DFT results

## monoclinic SrSe2 (C2/c, monoclinic)
WC+SOC results
calculated minimum direct energy gap: 0.594 eV

## hexagonal NaAlSbH (P6_3mc, hexagonal)
DFT (PBEsol) results
calculated minimum direct energy gap: 2.013 eV

## orthorhombic In3GaAl2Sb6 (Pmm2, orthorhombic)
GW (G0W0 from r2SCAN) results
calculated minimum direct energy gap: 0.966 eV

## tetragonal BaSrLa4Mg2O10 (I422, tetragonal)
TASK results
calculated minimum direct energy gap: 4.910 eV

## monoclinic Ca4PAsBr2 (P2/m, monoclinic)
HSE06 hybrid DFT results
calculated minimum direct energy gap: 2.242 eV

## BiSbO4 (I41/a)
SG4 results
calculated minimum direct energy gap: 2.255 eV

## trigonal CdZn5S4Se2 (P3m1, trigonal), at 2 GPa
HSE06 hybrid DFT results
calculated minimum direct energy gap: 2.592 eV

## rhombohedral Ba2LaTaO6 (R-3, rhombohedral)
rev-vdW-DF2 results
calculated minimum direct energy gap: 3.812 eV

## monoclinic ordered Ge0.25Si0.75 (P2/m, monoclinic)
HSE06 hybrid DFT results
calculated minimum direct energy gap: 1.180 eV

## trigonal Ti3Sn2S5Se5 (P3m1, trigonal), at 2 GPa
HSE12 results
remark: doubtful
calculated minimum direct energy gap: 0.651 eV

## orthorhombic ZrGeO4 (Cmmm, orthorhombic)
DD-r2SCANH results
calculated minimum direct energy gap: 3.768 eV

## tetragonal CdHg2MgTe4 (I-4, tetragonal)
r2SCAN+D3(BJ)-ATM results
calculated minimum direct energy gap: 0.844 eV